amorphous In-Ga-Zn oxide (In:Ga:Zn = 4:2:3), O atom (neighbours Zn at 2.00 Å (which has 5 O), In at 2.10 Å (4 O), In at 2.30 Å (5 O), In at 2.31 Å (5 O); 2.6 Å from the defect) at an O vacancy (charge 0; the missing O was bonded to 1 In, 1 Ga and 1 Zn; nearest metals Ga at 1.6 Å, Zn at 1.7 Å, In at 2.3 Å, In at 3.0 Å and Zn at 3.1 Å)
functional: DFT (r2SCAN)
remark: not checked against measurements; a learned potential made the glass; with the core hole its sign may differ
initial-state contribution to the O 1s binding energy shift from the average over O atoms in the defect-free film: 0.46 eV
O 1s BE shift (initial state only, same atom, defective minus pristine): 0.31 eV

added aluminum atom in amorphous SiOₓ at x = 1.5, charge state q = 0, lowest-energy site per supercell, averaged over supercells
functional: DFT (r2SCAN)
remark: not checked against measurements; the glass is a bond-switching model
solution energy referenced to bulk Al: 1.35 eV
solution energy relative to a free aluminum atom: -2.24 eV

amorphous InGaZnO₄ (a-InGaZnO₄), Ga atom (bonded to 5 O at 1.84 to 2.16 Å), defect-free quenched configuration #6
functional: LAK on r2SCAN geometries
remark: such values missed their lab check; a learned potential made the glass
nuclear quadrupole coupling constant C_Q of ⁷¹Ga: -23.3 MHz

CH₂CHI(ads) on Cu(111)
functional: r2SCAN+rVV10//rev-vdW-DF2
remark: the same calculation in rev-vdW-DF2 missed its lab check
energy of adsorption (negative = exothermic): -0.79 eV
formation energy taking CH₄(g), HI(g) and H₂(g) as reference states: 2.41 eV

free sheet of graphene, etch step ClF3(g) → ClF2 (near the surface, with no covalent bond to it) + F (on 1 C), where the ClF2 is held as an anion (ClF3 breaking its Cl-F bond), 1.30 nm² surface cell
functional: r2SCAN+rVV10
r(F-Cl) at the TS, bond broken: 2.53 Å
lower limit of the imaginary vibrational frequency at the transition state: 383 cm-1

the gas-phase dissociation BMe2(OSiMe3)⁺ → BMe2⁺ + OSiMe3
functional: ωB97M-V//ωB97X-D3(BJ)
remark: not checked against measurements
E_diss at 0 K: 3.29 eV

polar orthorhombic (Pca21) HfO₂ with Gd on 3.12% of the cation sites and Ta on 3.12% of the cation sites, fully relaxed, single Hf₃₀GdTaO₆₄ SQS
functional: DFT-PBEsol
mean strain-clamped static permittivity, electronic plus ionic: 22.7
εa at fixed strain (static, long axis): 20.3
clamped static relative permittivity along b: 25.3
static dielectric constant along the polar c axis at fixed strain: 22.7

gaseous FeCpMe(CO), name: carbonyl(cyclopentadienyl)(methyl)iron
functional: ωB97X-D3(BJ)
length of the shortest bond between central Fe and ligand C: 1.810 Å
longest center-to-ligand Fe–C distance: 2.217 Å
C–Fe–C angle: 94 degrees
smallest C–Fe–Cp bond angle: 131 degrees
maximum C–Fe–Cp angle: 135 degrees

gas-phase DI channel e⁻ + TiClBr₂ → 2e⁻ + TiBr₂⁺ + Cl
functional: PBE0-D3(BJ)//ωB97X-D3(BJ)
remark: not checked against measurements
thermodynamic threshold energy at 0 K: 12.38 eV

OH-terminated α-cristobalite SiO₂(101) with 4.9 OH nm⁻² as single silanols, reaction O-AlMe(OiPr)* + NH2 → O-Al(OiPr)(CH2)* + NH3 (hydrogen abstraction by a radical; following O-H* + AlMe2(OiPr) → O-AlMe(OiPr)* + CH4; the grafted Al is bonded to one O and one OH of the surface), 1.63 nm² supercell
functional: HSE06-D3(BJ)//r2SCAN+rVV10
E_LUMO of the reacted slab vs. vacuum (any gas-phase product removed): -2.47 eV

anatase TiO₂ supercell of 12 formula units with 2 Ti replaced by Sc and 1 O vacancy, most stable configuration found, fully relaxed cell
functional: DFT (LDA)
remark: the same calculation in r2SCAN+rVV10 missed its lab check; the rutile cell can't hold a distortion that may lower it; these methods wrongly put other TiO2 phases below rutile
ΔE_tot w.r.t. the rutile-type phase: -43.9 meV per formula unit

β-Ga₂O₃, Ti_Ga defect, energetically preferred configuration in each charge state
functional: DD-r2SCAN
remark: the supercell may bias an open shell's anisotropy; not checked against measurements
algebraically smallest eigenvalue of Pij, the elastic dipole tensor, in the 0 charge state (positive if the crystal expands): 3.8 eV
P2 (q = 0), elastic dipole tensor eigenvalue with P1 ≤ P2 ≤ P3 (positive for expansion): 4.3 eV
highest principal component of the elastic dipole tensor, P_max (charge state 0, positive for expansion of the host): 6.2 eV

beta-Si₃N₄, Nb_Si defect, M_tot = 0 μ_B at q = -3, M_tot = 1 μ_B at q = -4, metastable state at q = -3
functional: HISS
remark: one charge is never the lowest (negative U); an unsure charge correction; such barriers missed their lab check, and real ones can be far lower
ΔEb for electron capture, q = -3 (classical, from potential energy curves along the configuration coordinate): 0.05 eV
Marcus electron-capture barrier, q = -3: 0.05 eV

the reaction RuO(OH)* → RuO* + OH* on Ru(10-15)
functional: harmonic transition-state theory on rev-vdW-DF2
remark: this method missed its lab check on barriers; the barrier may be too low, as DFT didn't follow the whole path
log10(kf/s⁻¹) at 200 °C: 9.7
log10(kf/s⁻¹) at 300 °C: 10.3
log10(kf/s⁻¹) at 400 °C: 10.6
300 °C reverse rate constant per site at unit coverages, log10(k/s⁻¹): 6.1

a-InZnO (In:Zn = 1:3), O atom (bonded to 3 Zn; 2.87 Å from the defect) at an O vacancy (charge +2; the missing O was bonded to 4 Zn; nearest metals Zn at 2.4 Å, Zn at 2.5 Å, Zn at 2.6 Å, Zn at 2.6 Å and Zn at 3.3 Å)
functional: LAK on r2SCAN geometries
remark: such values missed their lab check; a learned potential made the glass; includes a lasting rearrangement of the glass
¹⁷O NMR quadrupolar coupling parameter C_Q: 4.00 MHz

gaseous SiH3Ph, name: phenylsilane
functional: ωB97X-D3(BJ)
Hirshfeld charge on Si: 0.31 e
Hirshfeld net atomic charge of each hydrogen atom bonded only to the central silicon atom: -0.08 e
Hirshfeld charge on the phenyl ligand: -0.08 e